Relaxed structures from a DFT study of Ag at the coincidence interface of Ru(0001) with Ti(0001)

They can include metastable forms and reference structures, such as a clean host or a free molecule. Learned potentials proposed many of the starting structures, and made any amorphous part.

A periodic cell (AgRu95Ti52), relaxed in r2SCAN with the first 29 atoms held:
148
Lattice="10.8168 0 0 -5.4084 9.3676 0 -5.4084 3.1225 21.8611" pbc="T T T"
Ti -4.581 6.018 18.827
Ti 5.49 3.174 18.908
Ti -2.504 3.744 18.884
Ti 0.239 4.628 18.886
Ti 3.228 5.356 18.884
Ti -1.746 6.794 18.908
Ti 1.175 7.486 18.897
Ti -6.671 8.085 18.908
Ti -3.651 8.953 18.884
Ti -0.779 9.666 18.897
Ti -8.731 10.269 18.897
Ti -5.787 10.888 18.886
Ti -2.787 11.906 18.886
Ru 3.575 4.398 21.034
Ru -4.574 4.484 21.018
Ru -1.848 4.523 21.034
Ru -5.912 6.779 21.018
Ru -3.257 6.791 21.018
Ru -0.455 6.775 21.002
Ru 2.245 6.794 21.012
Ru -4.653 9.132 21.034
Ru -1.913 9.085 21.012
Ru 0.827 9.14 21.046
Ru -7.3 9.213 21.002
Ru -0.58 11.433 21.002
Ru -8.667 11.541 21.012
Ru 0.93 4.431 21.095
Ru -3.303 11.407 21.095
Ru -5.962 11.584 21.095
Ru -0.523 2.113 1.322
Ru 2.182 2.115 1.322
Ru 4.906 2.117 1.339
Ru 7.613 2.122 1.347
Ru 3.544 4.44 1.316
Ru -1.867 4.476 1.316
Ru 0.827 4.457 1.322
Ru 6.255 4.457 1.31
Ru -3.238 6.814 1.31
Ru -0.536 6.816 1.339
Ru 2.176 6.774 1.347
Ru 4.877 6.782 1.31
Ru -4.602 9.139 1.317
Ru 3.524 9.122 1.339
Ru -1.894 9.157 1.347
Ru 0.828 9.141 1.363
Ru 0.828 1.332 3.438
Ru 3.53 1.343 3.438
Ru 8.951 1.333 3.439
Ru -0.525 3.678 3.438
Ru 2.184 3.676 3.438
Ru 4.885 3.677 3.421
Ru 7.603 3.679 3.428
Ru -1.875 6.017 3.42
Ru 0.823 6.011 3.438
Ru 3.529 6.005 3.429
Ru 6.238 6.018 3.444
Ru -3.236 8.371 3.428
Ru 4.885 8.361 3.421
Ru 6.243 1.34 3.458
Ru -0.531 8.362 3.457
Ru 2.183 8.353 3.457
Ru 6.236 4.424 5.519
Ru -3.195 6.813 5.519
Ru 4.861 6.818 5.52
Ru -0.522 2.116 5.588
Ru 2.183 2.114 5.588
Ru 4.874 2.108 5.59
Ru 7.592 2.109 5.594
Ru -1.877 4.454 5.596
Ru 0.831 4.457 5.588
Ru 3.534 4.46 5.595
Ru -0.509 6.791 5.59
Ru 2.179 6.802 5.594
Ru -4.574 9.138 5.596
Ru -1.869 9.144 5.594
Ru 0.831 9.14 5.589
Ru 3.536 9.155 5.59
Ru -1.887 1.349 7.714
Ru 0.834 1.336 7.704
Ru 3.529 1.314 7.714
Ru 6.223 1.335 7.718
Ru -3.232 3.643 7.698
Ru 4.855 3.637 7.698
Ru -0.52 3.674 7.702
Ru 2.18 3.677 7.702
Ag -4.575 6.018 7.673
Ru -1.822 6.01 7.698
Ru 0.853 6.023 7.712
Ru 3.509 6.039 7.697
Ru -0.513 8.345 7.718
Ru -5.948 8.409 7.699
Ru -3.193 8.371 7.698
Ru 2.192 8.374 7.718
Ru -1.892 4.38 9.838
Ru 3.481 4.513 9.837
Ru 0.832 9.14 9.842
Ru -4.499 9.16 9.84
Ru -0.485 2.124 9.879
Ru 2.159 2.142 9.878
Ru 4.818 2.105 9.881
Ru 7.522 2.135 9.897
Ru 0.823 4.422 9.88
Ru 6.12 4.47 9.874
Ru -3.173 6.686 9.876
Ru -0.474 6.743 9.88
Ru 2.238 6.85 9.897
Ru 4.963 6.894 9.873
Ru -1.854 9.071 9.898
Ru 3.563 9.206 9.882
Ti -2 2.125 11.981
Ti 3.851 3.562 11.998
Ti -3.993 4.267 12.011
Ti -1.259 5.186 11.995
Ti 1.569 5.737 11.979
Ti 4.416 6.393 12.006
Ti -3.36 7.408 12.009
Ti -0.429 8.012 11.996
Ti 2.429 8.628 11.996
Ti -5.518 9.319 11.997
Ti -2.498 10.204 11.981
Ti 0.472 10.794 11.998
Ti 0.828 2.9 12.074
Ti 2.516 2.443 14.331
Ti 5.41 3.145 14.293
Ti -2.451 3.824 14.307
Ti 0.377 4.592 14.331
Ti 3.269 5.275 14.305
Ti -4.585 6.021 14.291
Ti -1.682 6.745 14.291
Ti 1.239 7.453 14.284
Ti -6.662 8.17 14.29
Ti -3.746 8.964 14.308
Ti -0.846 9.63 14.285
Ti 2.084 10.348 14.284
Ti -5.823 11.03 14.331
Ti 0.827 2.898 16.63
Ti 3.788 3.634 16.589
Ti -4.133 4.327 16.56
Ti -1.292 5.095 16.587
Ti 1.648 5.77 16.604
Ti -6.269 6.477 16.56
Ti -3.339 7.253 16.56
Ti -0.429 7.943 16.609
Ti 2.493 8.654 16.608
Ti -5.425 9.332 16.588
Ti -2.504 10.122 16.605
Ti 0.417 10.828 16.609
Ti -7.478 11.538 16.605

A periodic cell (AgRu96Ti52), relaxed in r2SCAN with the first 29 atoms held:
149
Lattice="10.8168 0 0 -5.4084 9.3676 0 -5.4084 3.1225 21.8611" pbc="T T T"
Ti -4.581 6.018 18.827
Ti 5.49 3.174 18.908
Ti -2.504 3.744 18.884
Ti 0.239 4.628 18.886
Ti 3.228 5.356 18.884
Ti -1.746 6.794 18.908
Ti 1.175 7.486 18.897
Ti -6.671 8.085 18.908
Ti -3.651 8.953 18.884
Ti -0.779 9.666 18.897
Ti -8.731 10.269 18.897
Ti -5.787 10.888 18.886
Ti -2.787 11.906 18.886
Ru 3.575 4.398 21.034
Ru -4.574 4.484 21.018
Ru -1.848 4.523 21.034
Ru -5.912 6.779 21.018
Ru -3.257 6.791 21.018
Ru -0.455 6.775 21.002
Ru 2.245 6.794 21.012
Ru -4.653 9.132 21.034
Ru -1.913 9.085 21.012
Ru 0.827 9.14 21.046
Ru -7.3 9.213 21.002
Ru -0.58 11.433 21.002
Ru -8.667 11.541 21.012
Ru 0.93 4.431 21.095
Ru -3.303 11.407 21.095
Ru -5.962 11.584 21.095
Ru -0.509 2.113 1.315
Ru 2.199 2.118 1.315
Ru 4.923 2.118 1.336
Ru 7.629 2.126 1.344
Ru 3.563 4.44 1.309
Ru -1.851 4.478 1.305
Ru 0.843 4.459 1.317
Ru 6.272 4.456 1.301
Ru -3.218 6.815 1.311
Ru -0.52 6.817 1.335
Ru 2.195 6.774 1.342
Ru 4.891 6.784 1.303
Ru -4.588 9.14 1.305
Ru 3.539 9.122 1.335
Ru -1.881 9.158 1.342
Ru 0.842 9.14 1.359
Ru 0.857 1.339 3.427
Ru 3.561 1.345 3.43
Ru 6.275 1.341 3.445
Ru 8.98 1.333 3.433
Ru -0.492 3.676 3.424
Ru 2.212 3.679 3.423
Ru 4.923 3.681 3.419
Ru 7.632 3.684 3.434
Ru -1.848 6.02 3.421
Ru 0.854 6.013 3.433
Ru 3.565 6.011 3.428
Ru 6.269 6.02 3.426
Ru -3.211 8.368 3.421
Ru 2.211 8.35 3.447
Ru 4.914 8.359 3.421
Ru -0.506 8.363 3.451
Ru -0.479 2.121 5.582
Ru 2.224 2.125 5.574
Ru 4.917 2.111 5.573
Ru 7.629 2.118 5.585
Ru -1.816 4.45 5.57
Ru 0.879 4.455 5.581
Ru 3.576 4.461 5.576
Ru 6.284 4.451 5.55
Ru -3.168 6.804 5.562
Ru -0.463 6.798 5.58
Ru 2.225 6.799 5.58
Ru 4.925 6.812 5.551
Ru -1.829 9.146 5.58
Ru 0.865 9.135 5.58
Ru 3.575 9.146 5.578
Ru -4.535 9.154 5.566
Ru -4.527 6.021 7.608
Ru -1.787 5.996 7.645
Ru -3.177 8.37 7.643
Ru -1.838 1.342 7.681
Ru 0.887 1.335 7.683
Ru 3.578 1.321 7.691
Ru 6.269 1.325 7.684
Ru -3.165 3.685 7.687
Ru -0.456 3.684 7.71
Ru 2.255 3.693 7.705
Ru 4.933 3.672 7.656
Ru 0.909 6.012 7.71
Ru 3.601 6.035 7.676
Ru -0.489 8.344 7.714
Ru -5.865 8.392 7.67
Ru 2.248 8.368 7.689
Ru 6.298 4.438 9.746
Ru -0.451 2.085 9.804
Ru 2.231 2.127 9.814
Ru 7.562 2.117 9.826
Ru 4.876 2.154 9.832
Ag -3.091 6.76 9.834
Ru 2.315 6.842 9.836
Ru 4.999 6.866 9.767
Ru 0.9 9.109 9.806
Ru -1.753 4.309 9.901
Ru 0.937 4.431 9.908
Ru 3.677 4.517 9.876
Ru -0.354 6.747 9.872
Ru -4.455 9.204 9.904
Ru -1.775 9.163 9.932
Ru 3.619 9.187 9.863
Ti -2.247 2.228 11.949
Ti 4.397 6.374 11.936
Ti 0.337 10.478 11.912
Ti 0.515 2.868 12.028
Ti 3.13 3.591 11.995
Ti 5.776 3.681 11.986
Ti -1.065 5.242 12.047
Ti 1.566 5.838 12.015
Ti -0.498 7.987 11.996
Ti 2.429 8.612 12.022
Ti -5.632 9.396 12.017
Ti -2.572 10.243 12.022
Ru -3.458 5.271 12.117
Ti -3.415 7.683 12.202
Ti -2.632 3.865 14.236
Ti 0.374 4.556 14.349
Ti 3.275 5.31 14.303
Ti -4.687 5.999 14.259
Ti -1.781 6.728 14.327
Ti 1.109 7.468 14.297
Ti -6.736 8.119 14.283
Ti -0.993 9.534 14.334
Ti 1.947 10.34 14.271
Ti -6.05 11.059 14.332
Ti 2.29 2.453 14.382
Ti -3.922 9.055 14.41
Ti 5.18 2.997 14.474
Ti -4.187 4.363 16.531
Ti 0.735 2.858 16.642
Ti 3.665 3.659 16.613
Ti -1.371 5.071 16.57
Ti 1.611 5.773 16.599
Ti -6.305 6.484 16.578
Ti -3.401 7.257 16.579
Ti -0.496 7.92 16.629
Ti 2.449 8.653 16.608
Ti -5.525 9.358 16.605
Ti -2.526 10.152 16.621
Ti 0.369 10.768 16.624
Ti -7.586 11.572 16.6

A periodic cell (Ru96Ti52), relaxed in r2SCAN with the first 29 atoms held:
148
Lattice="10.8168 0 0 -5.4084 9.3676 0 -5.4084 3.1225 21.8611" pbc="T T T"
Ti -4.581 6.018 18.827
Ti 5.49 3.174 18.908
Ti -2.504 3.744 18.884
Ti 0.239 4.628 18.886
Ti 3.228 5.356 18.884
Ti -1.746 6.794 18.908
Ti 1.175 7.486 18.897
Ti -6.671 8.085 18.908
Ti -3.651 8.953 18.884
Ti -0.779 9.666 18.897
Ti -8.731 10.269 18.897
Ti -5.787 10.888 18.886
Ti -2.787 11.906 18.886
Ru 3.575 4.398 21.034
Ru -4.574 4.484 21.018
Ru -1.848 4.523 21.034
Ru -5.912 6.779 21.018
Ru -3.257 6.791 21.018
Ru -0.455 6.775 21.002
Ru 2.245 6.794 21.012
Ru -4.653 9.132 21.034
Ru -1.913 9.085 21.012
Ru 0.827 9.14 21.046
Ru -7.3 9.213 21.002
Ru -0.58 11.433 21.002
Ru -8.667 11.541 21.012
Ru 0.93 4.431 21.095
Ru -3.303 11.407 21.095
Ru -5.962 11.584 21.095
Ru -0.531 2.118 1.321
Ru 2.179 2.121 1.319
Ru 4.902 2.124 1.34
Ru 7.607 2.132 1.349
Ru 3.542 4.445 1.31
Ru -1.874 4.484 1.31
Ru 0.82 4.464 1.319
Ru 6.25 4.461 1.309
Ru -3.24 6.821 1.317
Ru -0.543 6.822 1.339
Ru 2.172 6.78 1.347
Ru 4.87 6.79 1.306
Ru -4.608 9.143 1.31
Ru 3.519 9.127 1.342
Ru -1.899 9.162 1.345
Ru 0.823 9.147 1.364
Ru 0.819 1.348 3.426
Ru 8.941 1.346 3.441
Ru 3.523 1.353 3.433
Ru -0.534 3.688 3.43
Ru 2.172 3.686 3.43
Ru 4.881 3.69 3.424
Ru 7.589 3.696 3.444
Ru -1.892 6.031 3.432
Ru 0.813 6.021 3.434
Ru 3.526 6.017 3.431
Ru 6.23 6.03 3.436
Ru -3.246 8.374 3.434
Ru 4.878 8.366 3.431
Ru 6.235 1.352 3.456
Ru -0.543 8.371 3.459
Ru 2.175 8.36 3.455
Ru -0.536 2.135 5.588
Ru 2.172 2.132 5.585
Ru 4.87 2.125 5.589
Ru 7.575 2.131 5.6
Ru -1.89 4.469 5.59
Ru 0.814 4.47 5.583
Ru 3.516 4.47 5.578
Ru 6.223 4.467 5.571
Ru -3.233 6.812 5.59
Ru -0.531 6.808 5.589
Ru 2.166 6.818 5.588
Ru 4.876 6.821 5.566
Ru -4.584 9.167 5.571
Ru -1.881 9.153 5.589
Ru 0.817 9.155 5.59
Ru 3.521 9.169 5.59
Ru 3.518 1.339 7.696
Ru -1.898 1.375 7.708
Ru 0.815 1.367 7.683
Ru 6.212 1.353 7.712
Ru -3.267 3.709 7.707
Ru -0.545 3.699 7.699
Ru 2.168 3.698 7.697
Ru 4.854 3.687 7.672
Ru -4.574 6.038 7.695
Ru -1.905 6.037 7.719
Ru 0.84 6.035 7.693
Ru 3.526 6.049 7.661
Ru -3.236 8.349 7.688
Ru -5.932 8.41 7.661
Ru -0.53 8.357 7.712
Ru 2.18 8.388 7.704
Ru 4.883 6.908 9.746
Ru 3.479 4.54 9.838
Ru 6.107 4.489 9.844
Ru -0.482 6.742 9.849
Ru -1.855 9.119 9.835
Ru 0.825 9.147 9.833
Ru -4.52 9.221 9.795
Ru -0.499 2.15 9.881
Ru 4.818 2.122 9.875
Ru 2.162 2.152 9.861
Ru 7.495 2.158 9.886
Ru -1.938 4.408 9.881
Ru 0.803 4.448 9.856
Ru 2.231 6.862 9.884
Ru 3.565 9.217 9.853
Ti -3.204 6.738 10.079
Ti 4.602 6.285 11.943
Ti -0.442 7.937 11.923
Ti -1.977 2.022 11.956
Ti 3.888 3.505 11.976
Ti -3.933 4.172 12.012
Ti -1.193 5.058 12.027
Ti 1.626 5.684 11.963
Ti 2.48 8.535 11.977
Ti -5.439 9.165 11.954
Ti -2.507 10.075 11.984
Ti 0.478 10.713 11.992
Ti 0.892 2.817 12.051
Ru -3.33 7.496 12.655
Ti 2.571 2.415 14.318
Ti 5.434 3.087 14.286
Ti -2.428 3.727 14.314
Ti 0.435 4.523 14.325
Ti 3.323 5.258 14.275
Ti -4.55 5.958 14.251
Ti -1.647 6.678 14.306
Ti 1.24 7.409 14.267
Ti -6.619 8.109 14.257
Ti -0.842 9.546 14.265
Ti 2.112 10.285 14.268
Ti -5.817 10.986 14.303
Ti -3.755 9.006 14.415
Ti 0.84 2.848 16.613
Ti 3.8 3.635 16.58
Ti -4.122 4.31 16.555
Ti -1.27 5.063 16.585
Ti 1.667 5.744 16.589
Ti -6.248 6.464 16.554
Ti -3.325 7.213 16.605
Ti -0.423 7.924 16.605
Ti 2.509 8.62 16.597
Ti -5.46 9.326 16.602
Ti -2.455 10.138 16.627
Ti 0.431 10.801 16.594
Ti -7.467 11.513 16.607

A slab (AgRu96Ti52, net moment 13 μB), relaxed in r2SCAN with the first 29 atoms held:
149
Lattice="10.8168 0 0 -5.4084 9.3676 0 0 0 32.56" pbc="T T F"
Ti 4.628 0.299 13.322
Ti 7.493 0.902 13.322
Ti -0.381 1.521 13.312
Ti 2.62 2.539 13.312
Ti 5.489 3.175 13.334
Ti 8.312 3.745 13.309
Ti 0.238 4.629 13.312
Ti 3.227 5.357 13.309
Ti 6.235 6.019 13.253
Ti -1.747 6.795 13.334
Ti 1.174 7.487 13.322
Ti 4.145 8.086 13.334
Ti -3.652 8.955 13.309
Ru 4.827 2.066 15.428
Ru 7.557 2.175 15.438
Ru 6.242 4.485 15.444
Ru -3.258 6.792 15.444
Ru -0.456 6.776 15.428
Ru 2.244 6.795 15.438
Ru 4.903 6.78 15.444
Ru -1.915 9.086 15.438
Ru 3.516 9.214 15.428
Ru 2.104 2.04 15.521
Ru -0.555 2.217 15.521
Ru 0.929 4.432 15.521
Ru 3.573 4.399 15.46
Ru -1.849 4.524 15.46
Ru -4.655 9.133 15.46
Ru 0.826 9.141 15.472
Ag 1.266 1.231 4.442
Ti 3.713 3.59 6.449
Ti 5.831 1.442 6.526
Ti 8.767 2.164 6.471
Ti 0.816 2.93 6.548
Ti 6.651 4.339 6.507
Ti -1.247 5.066 6.507
Ti 1.631 5.769 6.519
Ti 4.557 6.497 6.505
Ti -3.348 7.254 6.455
Ti -0.426 7.965 6.518
Ti 2.5 8.653 6.515
Ti 5.383 9.367 6.535
Ti 2.943 0.741 6.553
Ti 5.371 3.147 8.649
Ti 3.323 5.272 8.647
Ti 6.248 6.038 8.648
Ti -1.694 6.744 8.648
Ti 4.6 0.25 8.716
Ti 7.511 0.991 8.668
Ti -0.417 1.696 8.696
Ti 2.489 2.442 8.695
Ti 8.318 3.835 8.651
Ti 0.385 4.6 8.716
Ti 1.243 7.461 8.675
Ti 4.138 8.156 8.692
Ti -3.742 8.896 8.677
Ti 2.895 0.757 11.044
Ti 8.753 2.176 11.045
Ti 3.79 3.632 11.022
Ti 6.678 4.323 11.009
Ti -1.307 5.097 11.025
Ti 1.659 5.769 11.045
Ti 4.546 6.472 11.013
Ti -3.336 7.253 11.013
Ti 5.393 9.33 11.023
Ti 5.837 1.475 11.055
Ti 0.828 2.893 11.07
Ti -0.437 7.926 11.055
Ti 2.484 8.654 11.055
Ru 2.172 0.527 17.63
Ru 4.87 0.539 17.597
Ru 7.576 0.572 17.597
Ru 10.275 0.572 17.625
Ru 0.825 2.896 17.649
Ru 3.521 2.876 17.625
Ru 6.209 2.894 17.598
Ru 8.915 2.914 17.63
Ru -0.505 5.242 17.625
Ru 2.203 5.249 17.631
Ru 4.882 5.237 17.608
Ru 7.587 5.24 17.608
Ru -1.865 7.561 17.598
Ru 0.843 7.58 17.596
Ru 3.538 7.603 17.598
Ru 6.231 7.582 17.608
Ru -0.539 2.12 19.728
Ru 2.179 2.103 19.728
Ru 4.882 2.107 19.71
Ru 7.574 2.121 19.715
Ru -1.88 4.468 19.72
Ru 0.834 4.466 19.728
Ru 3.538 4.452 19.72
Ru 6.234 4.457 19.716
Ru -3.231 6.8 19.716
Ru -0.52 6.804 19.71
Ru 2.187 6.807 19.714
Ru 4.88 6.8 19.716
Ru -4.593 9.136 19.72
Ru -1.878 9.129 19.714
Ru 0.825 9.141 19.712
Ru 3.521 9.145 19.71
Ru 2.174 0.552 21.87
Ru 4.878 0.553 21.863
Ru 7.582 0.558 21.863
Ru 10.287 0.556 21.87
Ru 0.823 2.897 21.864
Ru 3.527 2.896 21.87
Ru 6.228 2.899 21.87
Ru 8.934 2.899 21.87
Ru -0.527 5.239 21.87
Ru 2.178 5.24 21.87
Ru 4.88 5.24 21.87
Ru 7.582 5.239 21.871
Ru -1.881 7.578 21.871
Ru 0.826 7.582 21.863
Ru 3.53 7.583 21.87
Ru 6.233 7.58 21.871
Ru -0.53 2.116 24.012
Ru 2.175 2.115 24.012
Ru 4.88 2.114 24.008
Ru 7.582 2.116 24.01
Ru -1.88 4.459 24.013
Ru 0.823 4.458 24.012
Ru 3.528 4.456 24.013
Ru 6.232 4.458 24.014
Ru -3.233 6.8 24.014
Ru -0.528 6.801 24.009
Ru 2.176 6.8 24.01
Ru 4.879 6.799 24.014
Ru -4.587 9.141 24.013
Ru -1.881 9.141 24.01
Ru 0.823 9.142 24.01
Ru 3.525 9.142 24.008
Ru 2.175 0.555 26.056
Ru 4.882 0.555 26.055
Ru 7.583 0.554 26.055
Ru 10.287 0.555 26.056
Ru 0.824 2.897 26.054
Ru 3.528 2.896 26.056
Ru 6.234 2.895 26.057
Ru 8.937 2.898 26.056
Ru -0.527 5.24 26.056
Ru 2.176 5.238 26.056
Ru 4.881 5.238 26.056
Ru 7.585 5.24 26.056
Ru -1.88 7.583 26.057
Ru 0.823 7.583 26.055
Ru 3.526 7.58 26.056
Ru 6.23 7.581 26.056

A slab (AgRu96Ti52, net moment 13 μB), relaxed in r2SCAN with the first 29 atoms held:
149
Lattice="10.8168 0 0 -5.4084 9.3676 0 0 0 32.56" pbc="T T F"
Ti 4.628 0.299 13.322
Ti 7.493 0.902 13.322
Ti -0.381 1.521 13.312
Ti 2.62 2.539 13.312
Ti 5.489 3.175 13.334
Ti 8.312 3.745 13.309
Ti 0.238 4.629 13.312
Ti 3.227 5.357 13.309
Ti 6.235 6.019 13.253
Ti -1.747 6.795 13.334
Ti 1.174 7.487 13.322
Ti 4.145 8.086 13.334
Ti -3.652 8.955 13.309
Ru 4.827 2.066 15.428
Ru 7.557 2.175 15.438
Ru 6.242 4.485 15.444
Ru -3.258 6.792 15.444
Ru -0.456 6.776 15.428
Ru 2.244 6.795 15.438
Ru 4.903 6.78 15.444
Ru -1.915 9.086 15.438
Ru 3.516 9.214 15.428
Ru 2.104 2.04 15.521
Ru -0.555 2.217 15.521
Ru 0.929 4.432 15.521
Ru 3.573 4.399 15.46
Ru -1.849 4.524 15.46
Ru -4.655 9.133 15.46
Ru 0.826 9.141 15.472
Ag -0.835 3.344 4.445
Ti -0.018 0.053 6.448
Ti 2.911 0.763 6.519
Ti 5.841 1.449 6.52
Ti 0.861 2.888 6.55
Ti 3.741 3.608 6.508
Ti 6.686 4.335 6.453
Ti -1.257 5.083 6.535
Ti 1.629 5.755 6.469
Ti 4.573 6.497 6.508
Ti -3.332 7.234 6.504
Ti -0.433 7.939 6.515
Ti 2.471 8.656 6.525
Ti 8.718 2.14 6.555
Ti 5.42 3.159 8.648
Ti 6.246 5.999 8.649
Ti 4.179 8.206 8.648
Ti -3.775 8.916 8.647
Ti 4.57 0.256 8.676
Ti 7.464 0.95 8.717
Ti -0.4 1.686 8.697
Ti 2.523 2.427 8.717
Ti 8.304 3.854 8.676
Ti 0.409 4.574 8.696
Ti 3.3 5.309 8.652
Ti -1.684 6.769 8.69
Ti 1.241 7.428 8.668
Ti 2.898 0.739 11.045
Ti 8.756 2.176 11.044
Ti 3.799 3.644 11.024
Ti 6.681 4.323 11.013
Ti -1.294 5.093 11.021
Ti 1.647 5.758 11.046
Ti 4.544 6.483 11.009
Ti -3.345 7.256 11.013
Ti 5.389 9.329 11.022
Ti 5.813 1.475 11.055
Ti 0.823 2.897 11.071
Ti -0.425 7.95 11.055
Ti 2.498 8.634 11.056
Ru 2.172 0.527 17.63
Ru 4.87 0.539 17.596
Ru 7.577 0.572 17.597
Ru 10.275 0.572 17.625
Ru 0.825 2.896 17.649
Ru 3.521 2.876 17.625
Ru 6.209 2.894 17.598
Ru 8.915 2.915 17.631
Ru -0.505 5.242 17.624
Ru 2.203 5.249 17.63
Ru 4.882 5.237 17.608
Ru 7.587 5.24 17.608
Ru -1.865 7.561 17.598
Ru 0.843 7.58 17.596
Ru 3.538 7.603 17.598
Ru 6.231 7.582 17.608
Ru -0.539 2.12 19.728
Ru 2.179 2.103 19.728
Ru 4.882 2.107 19.71
Ru 7.574 2.121 19.714
Ru -1.88 4.468 19.72
Ru 0.834 4.465 19.728
Ru 3.538 4.452 19.72
Ru 6.234 4.457 19.715
Ru -3.231 6.8 19.716
Ru -0.52 6.804 19.71
Ru 2.187 6.807 19.714
Ru 4.88 6.8 19.716
Ru -4.593 9.136 19.72
Ru -1.878 9.129 19.714
Ru 0.825 9.141 19.712
Ru 3.521 9.145 19.71
Ru 2.174 0.552 21.87
Ru 4.878 0.553 21.863
Ru 7.582 0.558 21.863
Ru 10.287 0.556 21.87
Ru 0.823 2.897 21.864
Ru 3.527 2.896 21.87
Ru 6.229 2.899 21.87
Ru 8.934 2.899 21.87
Ru -0.527 5.239 21.87
Ru 2.178 5.24 21.87
Ru 4.88 5.24 21.87
Ru 7.583 5.239 21.87
Ru -1.881 7.578 21.87
Ru 0.826 7.582 21.863
Ru 3.53 7.583 21.87
Ru 6.233 7.58 21.871
Ru -0.53 2.116 24.012
Ru 2.175 2.115 24.012
Ru 4.88 2.114 24.008
Ru 7.582 2.116 24.01
Ru -1.88 4.459 24.013
Ru 0.824 4.458 24.012
Ru 3.528 4.456 24.013
Ru 6.232 4.458 24.013
Ru -3.233 6.8 24.014
Ru -0.528 6.801 24.008
Ru 2.176 6.8 24.01
Ru 4.879 6.799 24.014
Ru -4.587 9.142 24.013
Ru -1.881 9.141 24.01
Ru 0.823 9.142 24.009
Ru 3.525 9.142 24.008
Ru 2.175 0.555 26.055
Ru 4.882 0.555 26.055
Ru 7.583 0.554 26.055
Ru 10.287 0.555 26.056
Ru 0.824 2.897 26.054
Ru 3.528 2.896 26.056
Ru 6.234 2.895 26.056
Ru 8.937 2.898 26.056
Ru -0.527 5.24 26.056
Ru 2.176 5.238 26.056
Ru 4.881 5.238 26.056
Ru 7.585 5.24 26.056
Ru -1.88 7.583 26.056
Ru 0.823 7.583 26.055
Ru 3.526 7.58 26.056
Ru 6.231 7.581 26.056
